Computed values

Compound, Case, Method, Remark, Hopping barrier to a neighbouring vacant W site [eV]
substitutional Sn on the W site in amorphous Ru46W28N26, "sample mean, one value per site", PBEsol on r²SCAN geometries, not checked against measurements; a learned potential made the glass; only 2 sites gave a value; sites were chosen for an easy hop of the host's atom, 1.65